First-principles data

compound	system	method	remark	result
aqueous cleavage of the Si-N bond of Si(NHSiH3)2F-NHSiH3 (a cluster model of silicon nitride) by NH2OH (by its O)	explicit solvation by 3 further H2O, 1 mol dm⁻³ etchant, by an associative mechanism	ωB97M-V/C-PCM//B3LYP-D4	this method missed its lab check	ΔG of the reactant complex vs. separated reactants (25 °C) 34.3 kJ/mol; ΔG‡(TS1) vs. separated reactants (Si–O formation, 25 °C) 59.2 kJ/mol; relative free energy ΔG of the adduct IM1 at 25 °C (separated reactants taken as zero) 31.2 kJ/mol; Gibbs free energy of the second transition state (H transfer) relative to the separated reactants at 25 °C 75.1 kJ/mol; Gibbs free energy of the second intermediate (adduct) relative to the separated reactants at 25 °C 43.5 kJ/mol; free energy of adduct intermediate IM3 with respect to the isolated reactants at 25 °C 31.1 kJ/mol
OH⁻-induced Si–Si cleavage of SiH2(OH)-SiH3 in water (cluster model for Si)	explicit solvation by 3 further H2O, 1 mol dm⁻³ etchant, by an associative mechanism	r²SCAN-D4/SMD//B3LYP-D4	this method missed its lab check	ΔG of the reactant complex vs. separated reactants (25 °C) -16.8 kJ/mol; ΔG‡(TS1) vs. separated reactants (Si–O formation, 25 °C) 33.4 kJ/mol; relative free energy ΔG of the adduct IM1 at 25 °C (separated reactants taken as zero) 14.4 kJ/mol; G(TS2) − G(separated reactants) for the Si–Si bond-breaking step at 25 °C 21.8 kJ/mol; G(INT2) − G(separated reactants) at 25 °C (bond broken, new group on the center) -13.4 kJ/mol; free energy of the third activated complex (H transfer) relative to the sum of the individual reactant free energies at 25 °C -20.6 kJ/mol
In–Sb bond cleavage in In(OH)2(H2O)-SbH2 (a cluster model of InSb) by HCl in aqueous solution	reactants plus 3 explicit H2O, preformed etchant complex conc. 1 M, incoming group attaches to the metal first	PBE0-D3(BJ)/SMD//B3LYP-D4	this method missed its lab check; includes the metal's uptake of water; the metal may hold too few waters	ΔG of the reactant complex vs. separated reactants (25 °C) -54.4 kJ/mol; ΔG‡(TS1) vs. separated reactants (In–Cl formation, 25 °C) -38.0 kJ/mol; relative free energy ΔG of IM1 at 25 °C (bond still intact, new ligand other than water at the metal centre, separated reactants taken as zero) -81.8 kJ/mol; ΔG(TS2, 3 H transfers) vs. separated reactants at 25 °C 46.5 kJ/mol; G_rel of intermediate 2 after coordination of a new non-water ligand to the metal and before bond cleavage (25 °C, reference: separated reactants) 8.8 kJ/mol; Gibbs free energy of the product complex relative to the separated reactants at 25 °C 4.2 kJ/mol
wet-chemical oxidation of SiGe by aqueous peracetic acid as modeled at the Ge-H bond of the Ge(SiH3)2(OH)-H cluster	3 extra explicit waters, c(etchant) = 1 mol/L, oxidation in one step	ωB97M-V/C-PCM//B3LYP-D4	this method missed its lab check	ΔG of the reactant complex vs. separated reactants (25 °C) 25.8 kJ/mol; Gibbs free energy of the product complex relative to the separated reactants at 25 °C -364.1 kJ/mol
the aqueous cleavage of the Si-N bond of Si(CH3)2(NH2)-NHSiH3 (a cluster model of SiCN) by acid hydrolysis with H3O⁺	3 further explicit waters, etchant at 1 mol/L, associative path	r²SCAN-D4/SMD//B3LYP-D4	this method missed its lab check	ΔG of the reactant complex vs. separated reactants (25 °C) -25.3 kJ/mol; Gibbs free energy of the first transition state (Si-O bond formation and 2 H transfers) relative to the separated reactants at 25 °C 10.0 kJ/mol; relative free energy ΔG of the adduct IM1 at 25 °C (separated reactants taken as zero) 3.9 kJ/mol; Gibbs free energy of the second transition state (H transfer) relative to the separated reactants at 25 °C 5.3 kJ/mol; Gibbs free energy of the second intermediate (adduct) relative to the separated reactants at 25 °C -42.2 kJ/mol; Gibbs free energy of TS3 (Si-N bond cleavage) relative to the separated reactants at 25 °C -31.2 kJ/mol
the aqueous cleavage of the B-N bond of B(NH2)(OH)-NHB(NH2)2 (a cluster model of boron nitride) by acid hydrolysis with H3O⁺	3 further explicit waters, etchant at 1 mol/L, associative path	PBE0-D3(BJ)/SMD//B3LYP-D4	this method missed its lab check	ΔG of the reactant complex vs. separated reactants (25 °C) -10.6 kJ/mol; ΔG‡(TS1) vs. separated reactants (B–O formation, 25 °C) 15.5 kJ/mol; relative free energy ΔG of the adduct IM1 at 25 °C (separated reactants taken as zero) -2.8 kJ/mol; ΔG(TS2, 2 H transfers) vs. separated reactants at 25 °C -3.2 kJ/mol; Gibbs free energy of the second intermediate (adduct) relative to the separated reactants at 25 °C -33.5 kJ/mol; TS3 Gibbs energy vs. free reactants (3 H transfers, 25 °C) 3.6 kJ/mol
Sc–O bond cleavage in Sc(OH)2(H2O)-OSc(OH)2(H2O) (a cluster model of Sc2O3) by HCl in aqueous solution	reactants plus 3 explicit H2O, preformed etchant complex conc. 1 M, incoming group attaches to the metal first	PBE0-D3(BJ)/SMD//B3LYP-D4	this method missed its lab check; includes the metal's uptake of water; the metal may hold too few waters; forms with a further bridge, which can be much lower, were left out	ΔG of the reactant complex vs. separated reactants (25 °C) -90.9 kJ/mol; ΔG‡(TS1) vs. separated reactants (Sc–Cl formation, 25 °C) -76.9 kJ/mol; ΔG of the intermediate vs. separated reactants (bond intact, new ligand other than H2O on the metal, 25 °C) -100.6 kJ/mol; G(TS2) − G(separated reactants) for the Sc–O bond-breaking step at 25 °C -49.5 kJ/mol; Gibbs free energy of the product complex relative to the separated reactants at 25 °C -75.0 kJ/mol
reaction in which aqueous F⁻ cleaves the Si-H bond of SiHF2-H	explicit solvation by 3 further H2O, 1 mol dm⁻³ etchant, by an associative mechanism	ωB97M-V/SMD//B3LYP-D4	this method missed its lab check	ΔG of the reactant complex vs. separated reactants (25 °C) 25.6 kJ/mol; Gibbs free energy change for forming the intermediate adduct from the separated reactants at 25 °C -19.5 kJ/mol; Gibbs energy of the second transition state relative to the separated reactants (Si-O forms, Si-H breaks and 3 H transfers, 25 °C) 75.1 kJ/mol; Gibbs free energy of the product complex relative to the separated reactants at 25 °C -112.2 kJ/mol
Ga–P bond cleavage in Ga(OH)2(H2O)-PH2 (a cluster model of GaP) by HF in aqueous solution	1 M etchant, 2 more waters treated explicitly, bond from the metal to the incoming group forms first	ωB97M-V/SMD//B3LYP-D4	this method missed its lab check; includes the metal's uptake of water; the metal may hold too few waters	ΔG of the reactant complex vs. separated reactants (25 °C) -7.1 kJ/mol; Gibbs energy of the first transition state relative to the separated reactants (Ga-F forms, Ga-O breaks and 2 H transfers, 25 °C) 27.0 kJ/mol; relative free energy ΔG of IM1 at 25 °C (bond still intact, new ligand other than water at the metal centre, separated reactants taken as zero) -24.9 kJ/mol; Gibbs free energy of the second transition state (H transfer) relative to the separated reactants at 25 °C 45.5 kJ/mol; G_rel of intermediate 2 after coordination of a new non-water ligand to the metal and before bond cleavage (25 °C, reference: separated reactants) -10.5 kJ/mol; Gibbs free energy of the product complex relative to the separated reactants at 25 °C -27.7 kJ/mol
aqueous cleavage of the Ti-N bond of Ti(OOH)(OH)2-NHTi(OH)3 (a cluster model of titanium nitride in peroxide) by OH⁻	microsolvated by 3 additional H2O, c(etchant) = 1 mol/L, bond hydrolysis	ωB97M-V/SMD//B3LYP-D4	this method missed its lab check; includes the metal's uptake of water; the metal may hold too few waters; forms with a further bridge, which can be much lower, were left out	ΔG of the reactant complex vs. separated reactants (25 °C) -38.2 kJ/mol; free energy change from the separate reactants to the Ti-N bond-breaking transition state at 25 °C -26.7 kJ/mol; Gibbs free energy of the product complex relative to the separated reactants at 25 °C -134.0 kJ/mol
the aqueous cleavage of the Si-O bond of Si(CH2SiH3)(OH)2-OSiH3 (a cluster model of a low-k film or a silane's monolayer) by F⁻	3 further explicit waters, etchant at 1 mol/L, associative path	r²SCAN-D4/SMD//B3LYP-D4	this method missed its lab check	ΔG of the reactant complex vs. separated reactants (25 °C) 9.7 kJ/mol; ΔG‡(TS1) vs. separated reactants (Si–F formation, 25 °C) 38.2 kJ/mol; Gibbs free energy change for forming the intermediate adduct from the separated reactants at 25 °C 34.7 kJ/mol; G(TS2) − G(separated reactants) for the Si–O bond-breaking step at 25 °C 57.9 kJ/mol; Gibbs free energy of the product complex relative to the separated reactants at 25 °C 20.3 kJ/mol
Hf-N bond-breaking reaction in wet etching of an oxidized hafnium nitride surface (modeled as the cluster Hf(OH)3-NH2) by aqueous HF	1 M etchant, 3 more waters treated explicitly, bond from the metal to the incoming group forms first	ωB97M-V/C-PCM//B3LYP-D4	this method missed its lab check; includes the metal's uptake of water; the metal may hold too few waters	ΔG of the reactant complex vs. separated reactants (25 °C) -168.7 kJ/mol; ΔG‡(TS1) vs. separated reactants (Hf–F formation, 25 °C) -126.5 kJ/mol; ΔG of the intermediate vs. separated reactants (bond intact, new ligand other than H2O on the metal, 25 °C) -217.6 kJ/mol; G(TS2) − G(separated reactants) for the Hf–N bond-breaking step at 25 °C -148.7 kJ/mol; Gibbs free energy of the product complex relative to the separated reactants at 25 °C -206.1 kJ/mol
Zr(OH)2F–OZr(OH)3 + H3O⁺(aq) (Zr–O acid hydrolysis, ZrO2 cluster model)	microsolvated by 3 additional H2O, c(etchant) = 1 mol/L, bond hydrolysis	LC-ωPBE-D3(BJ)/SMD//B3LYP-D4	this method missed its lab check; includes the metal's uptake of water; the metal may hold too few waters; forms with a further bridge, which can be much lower, were left out	ΔG of the reactant complex vs. separated reactants (25 °C) -111.2 kJ/mol; free energy change from the separate reactants to the Zr-O bond-breaking transition state at 25 °C -52.5 kJ/mol; Gibbs free energy of the product complex relative to the separated reactants at 25 °C -77.9 kJ/mol
the aqueous cleavage of the Ga-O bond of Ga(OH)2(H2O)-OIn(OH)2(H2O) (a cluster model of an oxide of In, Ga, Zn or Sn, such as IGZO or ITO) by H3PO4	3 further explicit waters, etchant at 1 mol/L, a path on which the metal first binds the new group	r²SCAN-D4/SMD//B3LYP-D4	this method missed its lab check; includes the metal's uptake of water; the metal may hold too few waters; forms with a further bridge, which can be much lower, were left out	ΔG of the reactant complex vs. separated reactants (25 °C) -71.0 kJ/mol; Gibbs energy of activation for TS1 measured from the separated reactants (Ga-O formation and H transfer, 25 °C) -61.9 kJ/mol; ΔG of the intermediate vs. separated reactants (bond intact, new ligand other than H2O on the metal, 25 °C) -90.9 kJ/mol; G(TS2) − G(separated reactants) for the Ga–O bond-breaking step at 25 °C -45.6 kJ/mol; Gibbs free energy of the product complex relative to the separated reactants at 25 °C -75.8 kJ/mol
the aqueous cleavage of the Ti-O bond of Ti(OH)2F-OTi(OH)3 (a cluster model of TiO2) by acid hydrolysis with H3O⁺	3 further explicit waters, etchant at 1 mol/L, hydrolysis	r²SCAN-D4/SMD//B3LYP-D4	this method missed its lab check; includes the metal's uptake of water; the metal may hold too few waters; forms with a further bridge, which can be much lower, were left out	ΔG of the reactant complex vs. separated reactants (25 °C) -4.7 kJ/mol; free energy change from the separate reactants to the Ti-O bond-breaking transition state at 25 °C 29.1 kJ/mol; Gibbs free energy of the product complex relative to the separated reactants at 25 °C 24.9 kJ/mol
the aqueous cleavage of the Ge-H bond of GeH(SiH3)2-H (a cluster model of SiGe) by water	3 further explicit waters, in pure water, direct path with no adduct	PBE0-D3(BJ)/SMD//B3LYP-D4	this method missed its lab check	ΔG of the reactant complex vs. separated reactants (25 °C) 21.1 kJ/mol; ΔGTS relative to the free reactants at 25 °C (Ge–O formed, Ge–H broken, 4 H transferred) 177.1 kJ/mol; Gibbs free energy of the product complex relative to the separated reactants at 25 °C 31.6 kJ/mol